Computed values

We ran HSE06 on the vacancy–Ag complex (V$_\text{Zn}$–Ag$_\text{Zn}$) in zinc oxide (charge -2, spin 1/2, about Cs symmetry, nucleus: Ag with 4 O at 1.97 to 2.39 Å, part of the defect and with the most spin) (remark: transition-metal guests' couplings missed their lab check; the orbital term is left out, and may be large) and found that its isotropic hyperfine coupling constant of ¹⁰⁷Ag is -148 MHz and its (A$_∥$ − A$_{iso}$)/2 for ¹⁰⁷Ag is -31.9 MHz.
We ran DD-PBE0 on HSE06 geometries on an Ag-for-Si substitution in zinc-blende Si$_{0.5}$Ge$_{0.5}$ (an ordered alloy, charge 0, spin 1/2, about Cs symmetry, nucleus: Ag with 4 Ge at 2.47 to 2.54 Å, part of the defect, 2.53 Å from the atom with the most spin) (remark: transition-metal guests' couplings missed their lab check; not the lowest state that a search found; not HSE06's ground state; may be spin-contaminated; sensitive to the k-mesh; rough, as it's sensitive to the k-mesh) and found that its isotropic hyperfine coupling constant of ¹⁰⁷Ag is 12.5 MHz and its (A$_∥$ − A$_{iso}$)/2 for ¹⁰⁷Ag is 20.2 MHz.